TaCu<sub>2</sub>RbTe<sub>4</sub>(010) (Ama2) / r2SCAN+rVV10 / E<sub>surf</sub> 0.2 J m⁻²
Ga<sub>5</sub>Au<sub>3</sub>Dy<sub>2</sub>(010) (Cmc2<sub>1</sub>) / r2SCAN / E<sub>surf</sub> 1.0 J m⁻²
Sn<sub>2</sub>AgNi(01-12) (P-3m1), NM calculation / r2SCAN+rVV10 / E<sub>surf</sub> 1.2 J m⁻²
CdHgMg<sub>2</sub>Se<sub>4</sub>(101) (I-42m) / r2SCAN+rVV10 / E<sub>surf</sub> 0.6 J m⁻²
Th<sub>5</sub>As<sub>4</sub>Se(011) (Immm) / r2SCAN+rVV10 / E<sub>surf</sub> 1.3 J m⁻²
Cd<sub>3</sub>PdRb(101) (Imma) / r2SCAN (remark: perhaps lowered by a distortion) / E<sub>surf</sub> 0.5 J m⁻²
chalcopyrite GaAgS<sub>2</sub>(110) (I-42d) / PBEsol / E<sub>surf</sub> 0.4 J m⁻²
K2Ag2SnSe4 (P2/c), (100) surface / r2SCAN+rVV10 / E<sub>surf</sub> 0.3 J m⁻²